Formula, Case, Theory, Remark, Result
wurtzite ZnO, "substitutional P impurity at the O site (P_O), charge -1, atom: Zn with 3 O at 2.00 Å and 1 P at 2.21 Å, 2.2 Å from the defect", DFT (r2SCAN), -, ground-state partial charge on zinc from Bader analysis 1.05 e; shift in the QTAIM atomic charge of Zn from its value in the defect-free crystal -0.22 e
amorphous InGaZnO4 with 6.9 OH per nm², "surface Zn atom (bonded to 4 O; 1.9 Å below the adsorbate-free surface's top heavy atom) beside reacted TaCl5 (split into Cl4Ta (on In and O) and Cl (on Ga)), coverage 0.86 per nm²", r2SCAN on r2SCAN+rVV10 geometries, "one small patch, and a learned potential made the glass; the surface is metastable, as it has a lower form; other products may be lower", initial-state Bader charge of Zn (no core hole) 1.33 e; q_Bader(Zn) with the core hole (hole charge included) 1.93 e